{"formula": "AlPSSe₃", "sg": "P1", "xc": "r2SCAN+rVV10", "r.m.s. amplitude of vibration of aluminum parallel to the a axis at 298 K [Å]": 0.104, "RMS atomic displacement (Al, b axis, 298 K) [Å]": 0.106, "rms displacement of Al along c at 298 K [Å]": 0.105, "r.m.s. amplitude of vibration of phosphorus parallel to the a axis at 298 K [Å]": 0.096, "RMS atomic displacement (P, b axis, 298 K) [Å]": 0.099, "rms displacement of P along c at 298 K [Å]": 0.095}